r²SCAN-D4//ωB97X-D3(BJ) gives the gas-phase dissociative ionization e⁻ + Ru(Me-amd) → Ru⁺ + Me-amd + 2 e⁻ (Me-amd: N,N'-dimethylacetamidinato) (remark: not checked against measurements; a ground state's spin is unsure; an atom's spin-orbit lowering may be too small) a thermochemical threshold energy at 0 K of 10.22 eV. B2GP-PLYP-D3(BJ)//ωB97X-D3(BJ) gives the gas-phase dissociative electron attachment e⁻ + HfF4(OMe2) → HfF3(OMe2)⁻ + F (remark: not checked against measurements) a thermochemical threshold energy at 0 K of 6.43 eV. B2GP-PLYP-D3(BJ)//ωB97X-D3(BJ) predicts that the gas-phase ion-pair formation e⁻ + Zn(SMe)2 → Zn(SMe)⁺ + SMe⁻ + e⁻ (remark: not checked against measurements) has a thermochemical threshold energy at 0 K of 9.27 eV. ωB97M-V//ωB97X-D3(BJ) predicts that the gas-phase dissociative electron attachment e⁻ + AsH2Br → AsH2⁻ + Br (remark: not checked against measurements) has a thermochemical threshold energy at 0 K of 1.33 eV. ωB97M-V//ωB97X-D3(BJ) gives the gas-phase dissociative electron attachment e⁻ + toluene → CH2Ph + H⁻ (remark: not checked against measurements) a thermochemical threshold energy at 0 K of 3.07 eV. PBE0-D3(BJ)//ωB97X-D3(BJ) gives the gas-phase ion-pair formation e⁻ + CH3I → CH3⁺ + I⁻ + e⁻ (remark: not checked against measurements) a thermochemical threshold energy at 0 K of 9.40 eV. B2GP-PLYP-D3(BJ)//ωB97X-D3(BJ) gives the gas-phase dissociative electron attachment e⁻ + SbH2(OMe) → SbH2⁻ + OCH3 (remark: not checked against measurements) a thermochemical threshold energy at 0 K of 1.49 eV. r²SCAN-D4//ωB97X-D3(BJ) gives the gas-phase dissociative ionization e⁻ + SiF3(OMe) → SiF3⁺ + OCH3 + 2 e⁻ (remark: not checked against measurements) a thermochemical threshold energy at 0 K of 14.29 eV. ωB97M-V//ωB97X-D3(BJ) predicts that the gas-phase dissociative ionization e⁻ + ZrMe3 → ZrMe2 + CH3⁺ + 2 e⁻ (remark: not checked against measurements; a ground state's spin is unsure) has a thermochemical threshold energy at 0 K of 12.95 eV. r²SCAN-D4//ωB97X-D3(BJ) gives the CrO⁺ + O + 2e⁻ channel in electron ionization of gaseous CrO2 (remark: not checked against measurements) a thermochemical threshold energy at 0 K of 13.86 eV. B2GP-PLYP-D3(BJ)//ωB97X-D3(BJ) predicts that the gas-phase dissociative electron attachment e⁻ + InMe(NiPr2) → InMe⁻ + NiPr2 (remark: not checked against measurements) has a thermochemical threshold energy at 0 K of 0.97 eV. CCSD(T)//ωB97X-D3(BJ) gives the gas-phase dissociative ionization e⁻ + SiHFCl → SiFCl⁺ + H + 2 e⁻ (remark: not checked against measurements) a thermochemical threshold energy at 0 K of 11.98 eV.